Computed values

With PET-MAD-S 1.6 (machine-learned potential), we obtain for Ga2AlAs2Bi (I-4m2) a compression modulus of 58 GPa. With PET-OMat-S (machine-learned potential), we obtain for WTa2N3 (P-6m2) a compression modulus of 344 GPa.